DFT results

HSE predicts that RbTeS2 in P1 has a Debye temperature from elastic constants of 127.0 K.

r2SCAN+D3(BJ) predicts that InAl2N2P in Cm has a theoretical maximum gap around the Fermi energy of 0.546 eV and a theoretical HOMO-LUMO gap of 0.546 eV.

DFT-LDA gives a (11-20)-oriented film of YTlGeBr6 (approximately 14 Å thick, indexed in the ordered unit cell, with Cl on the outermost Br sites) an ionization potential of 6.68 eV.

HSE predicts that a neutral In-on-K antisite (site 1 of 2) in K3In2Br5 in I4/mmm (30-atom cell, from the pure elements) (remark: doubtful: it includes the strain energy of another functional's geometry) has a formation energy E_f of 2.44 eV.

r²SCAN predicts that a (010) slab of Sc2Te3 in P21/m (thickness t = 6.1 Å) has a theoretical minimum vertical band gap of 0.955 eV.

HSE03 predicts that Nb on a lattice site (Nb_Ag) (site 1 of 2) in 4H-Ag (1-in-36 replacement) has a DOS within ~0.4 eV of EF of 0.323 states/eV per atom.

r²SCAN predicts that a Nb atom occupying a Mo lattice site (Nb_Mo) (site 2 of 3) in TiMo3Ga2C2 in P3m1 (1-in-12 replacement) has a DOS within ~0.4 eV of EF of 0.469 states/eV per atom.

r²SCAN gives a Se atom occupying a S lattice site (Se_S) (next to 2 Hg and 2 Zn) in MgHg3Zn2S6 in Cm (1-in-18 replacement) a substitutional energy of 0.14 eV.

SG4 predicts that Zn substituting for Co in SrCo2Al9 in P6/mmm (1 in 4) has a DOS within ~0.4 eV of EF of 0.307 states/eV per atom.

HSE predicts that a (10-10) slab of RbNiBr3 in P63/mmc (thickness t = 12.5 Å) (remark: not the ground state) has an electron affinity χ of 2.81 eV.

HSE predicts that KAuC2 in P42/mmc has an atomic volume of 26.1 Å^3/atom.

r²SCAN predicts that a (11-20) slab of MgCuP in P63mc (thickness t = 7.9 Å) has a theoretical minimum vertical band gap of 1.350 eV.

GGA-PBEsol gives a (10-10) film of Cu5Al (about 8 Å thick ({11-20} on the underlying hexagonal axes), with Co for the outermost Cu) a work function of 4.67 eV.

HSE gives Pd5Ag in Cmmm (remark: doubtful: it includes the strain energy of another functional's geometry) an E_f of -0.04 eV per atom.

PET-OMat-S (machine-learned potential) predicts that a neutral vacancy on the Ni sublattice (V_Ni) (next to 4 Co and 8 Ni) in CoNi6Sb in P4/mmm (relative to the pure elements, supercell of 32 atoms) has a formation energy E_f of 1.76 eV.

HSE predicts that Bi substituting for Te (next to 2 Ac, 3 Na and 1 Sb) in Na2AcSbTe4 in P2/m (1 in 16) (remark: doubtful: it includes the strain energy of another functional's geometry) has a substitutional energy of 2.36 eV.

r2SCAN+D3(BJ) gives a Sb atom occupying a Te lattice site (Sb_Te) (site 5 of 5) in Zr4SnSe5Te5 in P3m1 (1-in-15 replacement) a substitutional energy of 1.72 eV.

HISS gives a (100) slab of Cu2NiAsS4 in I-42m (thickness t = 13.0 Å) a work function of 5.61 eV.

LAK gives neutral antisite Rh on the Sn sublattice (Rh_Sn) in RhSn4 in C2/m (30-atom simulation cell) a DOS within ~0.4 eV of EF of 0.386 states/eV per atom.

DFT-LDA predicts that a neutral vacancy on the Si sublattice (V_Si) (site 1 of 3) in SnSi5Ge6 in P2 (relative to the pure elements, supercell of 24 atoms) (remark: doubtful: it includes the strain energy of another functional's geometry) has a formation energy E_f of 2.38 eV.

HSE gives CdSnAsSb in Cm a theoretical bandgap of 0.00 eV.

HSE predicts that the (110) surface of MgSO4 in I41/amd (7.0 Å film) has a theoretical bandgap of 6.99 eV.

GGA-PBEsol predicts that a (001) slab of NbAu2 in I4/mmm (thickness t = 6.0 Å) has a work function of 4.56 eV.

GGA-PBEsol gives a neutral vacancy on the Zr sublattice (V_Zr) in MgZrGa6 in P4/mmm (32-atom simulation cell) a DOS within ~0.4 eV of EF of 0.391 states/eV per atom.

GGA-PBEsol predicts that Ni3GeSi in P-6m2 has a C33 of 347.2 GPa, a C44 of 66.21 GPa, a polycrystalline Poisson's ratio ν (Hill average) of 0.333, a longitudinal wave speed cL in a polycrystal of 6.140 km s⁻¹, a polycrystalline shear wave velocity of 3.073 km s⁻¹ and a Debye temperature from elastic constants of 446.8 K.

r²SCAN gives Sr3TiAl2O9 in P-3m1 an E_f of -3.11 eV per atom.

rVV10 predicts that a neutral vacancy on the S sublattice (V_S) (site 4 of 7) in Hf3ZrS7Se in Pm (relative to the pure elements, supercell of 24 atoms) (remark: doubtful) has a formation energy E_f of 4.29 eV.

r²SCAN gives Ru3RhCo3 in R3m a net spin moment of 1.00 μB/atom.

mBEEF gives a (11-20) slab of YZrN2 in R-3m (thickness t = 13.2 Å) (remark: doubtful: it includes the strain energy of another functional's geometry) a surface energy σ of 2.35 J/m^2.

r2SCAN+rVV10 gives Au substituting for Ni in L12 Ni3Fe in Pm-3m (1 in 24) a substitutional energy of 0.88 eV.

r²SCAN gives a (11-20) slab of KBiTe2 in R-3m (thickness t = 4.5 Å) a theoretical bandgap of 1.86 eV.

GGA-PBEsol gives a (010) slab of In3PSb2 in Cm (thickness t = 20.1 Å) a surface energy σ of 0.48 J/m^2.